Q: What does WC give for TiTaAl2 (Cmmm, #65)?
A: The D(E) averaged from about 0.2 eV below to about 0.2 eV above E_F is 0.615 states/eV per atom and the average Fermi velocity is 4.410 10⁵ m/s.

Q: What does DFT (LDA) give for Cu3PBi (Pmm2, #25)?
A: The D(E) averaged from about 0.2 eV below to about 0.2 eV above E_F is 0.369 states/eV per atom.

Q: What does revPBE give for AuGaSe2 (P3m1, #156)?
A: The D(E) averaged from about 0.2 eV below to about 0.2 eV above E_F is 0.353 states/eV per atom and the average Fermi velocity is 2.579 10⁵ m/s.

Task: estimate the DFT (PBEsol) result for a freestanding sheet of TaTeSe (at the lattice parameters of MoTeSe).
Answer: D(E) averaged from about 0.2 eV below to about 0.2 eV above E_F 1.151 states/eV per atom

Task: estimate the DFT (PBEsol) result for Pd4Ni2Ge3 (Amm2, #38).
Answer: D(E) averaged from about 0.2 eV below to about 0.2 eV above E_F 0.332 states/eV per atom

Task: estimate the DFT (LDA) result for CrNbCN (R3m).
Answer: D(E) averaged from about 0.2 eV below to about 0.2 eV above E_F 0.604 states/eV per atom, average Fermi velocity 2.509 10⁵ m/s, spin polarisation near the Fermi level 37.33 % and maximum site-projected spin moment 1.551 Bohr magnetons

Q: What does DFT (LDA) give for PbTi2SnS6 (P4/mmm, #123)?
A: The D(E) averaged from about 0.2 eV below to about 0.2 eV above E_F is 0.321 states/eV per atom.

Q: What does PBE+D3(BJ) give for TaVSe2Te2 (P-6m2) (on the lattice of TaNbSe2Te2)?
A: The D(E) averaged from about 0.2 eV below to about 0.2 eV above E_F is 0.960 states/eV per atom, the spin polarisation near the Fermi level is -18.31 % and the maximum site-projected spin moment is 0.855 Bohr magnetons.

Task: estimate the DFT (r2SCAN) result for AgGa (Pm-3m, #221).
Answer: D(E) averaged from about 0.2 eV below to about 0.2 eV above E_F 0.345 states/eV per atom and average Fermi velocity 12.16 10⁵ m/s

Q: What does DFT (PBEsol) give for kesterite-type copper nickel tin sulfide (ε_biax = -1.5% in the (001) plane)?
A: The D(E) averaged from about 0.2 eV below to about 0.2 eV above E_F is 0.705 states/eV per atom, the spin polarisation near the Fermi level is -5.47 %, the maximum site-projected spin moment is 0.152 Bohr magnetons, the strain energy per atom is 1.877 meV atom⁻¹ and the mean in-plane normal stress in the tension-positive convention is -1.051 GPa.

Task: estimate the DFT (r2SCAN) result for thorium diantimonide (P4/nmm, #129).
Answer: D(E) averaged from about 0.2 eV below to about 0.2 eV above E_F 0.372 states/eV per atom

Task: estimate the DFT (PBE) result for face-centered cubic palladium.
Answer: D(E) averaged from about 0.2 eV below to about 0.2 eV above E_F 2.252 states/eV per atom and average Fermi velocity 2.745 10⁵ m/s

Task: estimate the vdW-DF2 result for La2Sb (I4/mmm).
Answer: D(E) averaged from about 0.2 eV below to about 0.2 eV above E_F 1.464 states/eV per atom

Q: What does DFT (PBEsol) give for PVO3 (P4mm, #99) (at a pressure of 5 GPa) (remark: doubtful)?
A: The D(E) averaged from about 0.2 eV below to about 0.2 eV above E_F is 0.393 states/eV per atom and the maximum site-projected spin moment is 1.118 Bohr magnetons.

Task: estimate the DFT (r2SCAN) result for TaMoS2Se2 (Pm, #6).
Answer: D(E) averaged from about 0.2 eV below to about 0.2 eV above E_F 0.504 states/eV per atom

Q: What does DFT (PBE) give for Au2In (P6_3/mmc, #194)?
A: The D(E) averaged from about 0.2 eV below to about 0.2 eV above E_F is 0.240 states/eV per atom.

Q: What does DFT (PBEsol) give for Li2FeCuO4 (I-4m2)?
A: The D(E) averaged from about 0.2 eV below to about 0.2 eV above E_F is 0.564 states/eV per atom, the spin polarisation near the Fermi level is -27.32 % and the maximum site-projected spin moment is 2.791 Bohr magnetons.

Q: What does DFT (PBE) give for WIr2Al (Fm-3m, #225)?
A: The D(E) averaged from about 0.2 eV below to about 0.2 eV above E_F is 1.411 states/eV per atom and the average Fermi velocity is 2.567 10⁵ m/s.

Q: What does DFT (LDA) give for Pt3Se4Te2 (P3m1)?
A: The D(E) averaged from about 0.2 eV below to about 0.2 eV above E_F is 0.337 states/eV per atom.

Task: estimate the vdW-DF2 result for HfZr2TiSi4 (Pm, #6) ((001)-plane biaxial strain: +3%, cell clamped out of plane).
Answer: D(E) averaged from about 0.2 eV below to about 0.2 eV above E_F 0.315 states/eV per atom, strain energy per atom 27.71 meV atom⁻¹ and mean in-plane normal stress in the tension-positive convention 7.608 GPa

Task: estimate the DFT (PBE) result for VPtTe4 (P2/m) (-2.4% biaxial strain in the (001) plane).
Answer: D(E) averaged from about 0.2 eV below to about 0.2 eV above E_F 0.487 states/eV per atom, spin polarisation near the Fermi level 37.28 % and maximum site-projected spin moment 2.047 Bohr magnetons

Q: What does DFT (PBE) give for ordered Ta0.2Nb0.8C (C2/m, #12) (uniaxial strain ε = +3% along [010])?
A: The D(E) averaged from about 0.2 eV below to about 0.2 eV above E_F is 0.350 states/eV per atom.

Q: What does DFT (PBE) give for Pb3Si (R3m, #160)?
A: The D(E) averaged from about 0.2 eV below to about 0.2 eV above E_F is 0.296 states/eV per atom.

Q: What does WC give for RuIr (P-6m2, #187)?
A: The D(E) averaged from about 0.2 eV below to about 0.2 eV above E_F is 0.860 states/eV per atom and the average Fermi velocity is 5.637 10⁵ m/s.